DFT results

Ga3AlSb4 (#156) by GLLB-SC -> mean electron effective mass 0.04 electron masses
VPO5 (#12) by WC (remark: doubtful) -> mean electron effective mass 4.16 electron masses
BaSrTi2O6 (#160) by rSCAN -> mean electron effective mass 0.79 electron masses
LiCdP (F-43m), on the lattice of LiZnP by revPBE (remark: doubtful) -> mean electron effective mass 0.13 electron masses
Sn3SiO8 (#47), in the unit cell of Sn3GeO8 by DFT (PBEsol) -> mean electron effective mass 0.18 electron masses
PbMgO2 (#129) by DFT (PBE) -> mean electron effective mass 0.32 electron masses
TiO2 (P42/nmc) by LDA+U -> mean electron effective mass 0.84 electron masses [experiment: TiO2 (anatase, I41/amd): electron mass 1 m_e (single crystal)]
chrysoberyl (BeAl2O4), [001]–[100] shear strain: +3.38% by MS2 -> mean electron effective mass 0.40 electron masses
Ba2HfZrO6 (#225), P = 3 GPa by DFT (PBEsol) -> mean electron effective mass 0.46 electron masses
LiNbS3 (#148), uniaxially strained by -0.75% along [1-100] by WC (remark: doubtful) -> mean electron effective mass 0.81 electron masses
AlIn3O6 (#146) by DFT (PBE) -> mean electron effective mass 0.20 electron masses
WMo3S3Se5 (#156), [0001]–[1-100] shear strain: +3% by DFT (PBE) (remark: doubtful: the gap is so narrow that the bands may be inverted) -> mean electron effective mass 0.62 electron masses
Ta3VO10 (#6) by optB88-vdW+U (remark: doubtful) -> mean electron effective mass 1.88 electron masses
Ge4SSe3 (#6), +2% equibiaxial strain in (001), other strain components zero by GLLB-SC (remark: doubtful) -> mean electron effective mass 0.28 electron masses
Hf3TiO8 (#25) by DFT-LDA (remark: doubtful) -> mean electron effective mass 3.33 electron masses
SiGe2N4 (#11), biaxial ε∥ = +1%, (010) plane by DFT (PBEsol) -> mean electron effective mass 0.33 electron masses
Sr2HfTiO6 (#25), biaxial ε∥ = -3%, (001) plane by r2SCAN meta-GGA (remark: doubtful) -> mean electron effective mass 1.62 electron masses
Ga6P3As2Sb (#8) by DFT (PBEsol) (remark: doubtful: the gap is so narrow that the bands may be inverted) -> mean electron effective mass 0.07 electron masses
SnZnO2 (#99) by PBE+D3(BJ) (remark: doubtful) -> mean electron effective mass 0.32 electron masses
Al4AsSb3 (#121) by revPBE -> mean electron effective mass 0.19 electron masses
CaSrTi2O6 (P4mm), +3% biaxial strain in the (001) plane, other dimensions held by DFT (PBE) (remark: doubtful) -> mean electron effective mass 0.72 electron masses
YScInN3 (#107) by SCAN (remark: doubtful) -> mean electron effective mass 0.34 electron masses
MgZnCl4 (C2/m), -0.8% biaxial strain in the (100) plane by r2SCAN+D4 -> mean electron effective mass 0.50 electron masses
AlBN2 (#156), biaxial ε∥ = -3%, (0001) plane by GLLB-SC (remark: doubtful) -> mean electron effective mass 1.16 electron masses